Calculated properties

low-density a-InGaZnO<sub>4</sub> (ρ = 4.75 g/cm³), Ga atom (bonded to 4 O; 3.94 Å from the defect) at an O vacancy holding two H (charge 0; as two H on metals; the missing O was bonded to 1 Ga and 2 Zn; nearest metals Ga at 1.8 Å, Zn at 2.0 Å, Zn at 2.8 Å, In at 2.9 Å and Ga at 3.7 Å) by r²SCAN (remark: such values missed their lab check; a learned potential made the glass) => C_Q(⁷¹Ga) 29.7 MHz, electric-field-gradient (EFG) asymmetry η 0.41
gas-phase dissociation Mo(C4H6) → Mo + 1,3-C4H6, ligand: butadiene by B2GP-PLYP-D3(BJ)//ωB97X-D3(BJ) (remark: not checked against measurements; a ground state's spin is unsure) => BDE(0 K) 1.42 eV
α-Al<sub>2</sub>O<sub>3</sub>, Ge-C pair (Ge<sub>Al</sub>–C<sub>Al</sub>), charge +2, atom: Ge with 6 O at 1.87 to 1.93 Å, part of the defect by r²SCAN => Ge Bader charge q (ground state) 2.56 e
aqueous conversion of [Au(C3H3O4)(OH)(H2O)2]⁺ (square planar, singlet, ligand bound by 1 carboxyl O, protonated at carboxyl O) to [Au(C3H3O4)(OH)(H2O)]⁺ (square planar, singlet, ligand bound by 2 carboxyl O, protonated at carboxyl O), balanced by liquid water; ligand, in any protonation state: malonate by LC-ωPBE-D3(BJ)/SMD//B3LYP-D4 with no outer waters (remark: not checked against measurements) => standard Gibbs free energy change at 25 °C 3.5 kJ/mol
PtAl in P2<sub>1</sub>3, no. 198, freestanding [110]-oriented nanowire, 0.46 nm in diameter,, 8-atom Al<sub>4</sub>Pt<sub>4</sub> repeat unit by RPBE on rescaled r2SCAN geometries (remark: partly reconstructed from the ideal cut) => smeared DOS at E<sub>F</sub> (Fermi level inside the gap) 0.0106 states/(eV atom)
Pca2₁ ZrO<sub>2</sub> with 6.25% Sc on cation sites, compensated by vacancies on 1.56% of O sites, ε<sub>xx</sub> = ε<sub>yy</sub> = +3% referred to the polar phase's (111) plane, this phase's own lowest-energy orientation, one SQS realization, Zr<sub>30</sub>Sc<sub>2</sub>O<sub>63</sub> by DFT-LDA (remark: not checked against measurements; the best-oriented polar phase is strongly distorted) => pseudocubic short-axis length 5.073 Å, middle pseudocubic lattice parameter 5.090 Å, max(a<sub>pc</sub>, b<sub>pc</sub>, c<sub>pc</sub>) 5.253 Å
reaction Ru(cymene)(chd)(g) + 7 HCOOH(g) → Ru(s) + 14 CO(g) + 9 CH4(g), chd: 1,3-cyclohexadiene, cymene: p-cymene by rev-vdW-DF2 (remark: this method missed its lab check, putting depositions too far uphill) => ΔE<sub>rxn</sub> (electronic) 8.87 eV, Gibbs free energy of reaction at 200 °C and 1 bar partial pressure of each gas -3.47 eV, Gibbs free energy of reaction at 300 °C and 1 bar partial pressure of each gas -5.74 eV, Gibbs free energy of reaction at 400 °C and 1 bar partial pressure of each gas -7.99 eV
the aqueous equilibrium [Au(NH3)2(H2O)2]³⁺ + NH3 ⇌ [Au(NH3)3(H2O)]³⁺ + H2O by LC-ωPBE-D3(BJ)/SMD//B3LYP-D4 with no outer waters (remark: the same calculation in ωB97M-V/SMD missed its lab check; the method's mean absolute error on like measurements is 8.8 log units) => log10 of the stability constant at 25 °C 18.1
amorphous Ga2O3, O atom (bonded to 3 Ga at 1.88 to 1.96 Å), defect-free, quenched sample 4 by r²SCAN (remark: such values missed their lab check; a learned potential made the glass) => oxygen-17 quadrupolar coupling C_Q 5.78 MHz, electric-field-gradient (EFG) asymmetry η 0.88
isolated neutral Si–Ca atom pair, lowest-energy electronic solution found, vs. two non-interacting atoms by scalar-relativistic r2SCAN (remark: not checked against measurements) => interatomic potential at 0.15 Å 9936.7 eV, interatomic potential at 0.2 Å 5700.7 eV, interatomic potential at 0.25 Å 3597.3 eV, interatomic potential at 0.3 Å 2463.3 eV, interatomic potential at 0.35 Å 1754.5 eV, interatomic potential at 0.4 Å 1239.0 eV
wz-GaN:Mg,Hf with 12.5% Mg and 12.5% Hf as percentages of all cation sites, zero stress, one Ga<sub>36</sub>Mg<sub>6</sub>Hf<sub>6</sub>N<sub>48</sub> special quasirandom structure (SQS), single-domain by r2SCAN+rVV10 (remark: this method missed its lab check) => 33 component of the piezoelectric strain tensor d 8.3 pm/V, 31 component of the piezoelectric strain tensor d -3.3 pm/V, 15 component of the piezoelectric strain tensor d -3.3 pm/V, piezoelectric strain coefficient d33,f of a laterally clamped film, along c 5.57 pm/V
Ti<sub>2</sub>ReB<sub>2</sub> in P4/mbm, no. 127, after r2SCAN structural relaxation by r2SCAN + Boltzmann transport with a constant mean free path (remark: this method missed its lab check; the bands' parts of the mean Hall coefficient nearly cancel, so unequal scattering could change even its sign; so anisotropic that a polycrystal's value can lie far from the mean) => effective carrier density derived from the magnitude of the averaged Hall coefficient at 295 K 5.24 ×10²² cm⁻³, Hall mobility at 295 K divided by the mean free path in nm 0.646 cm²/Vs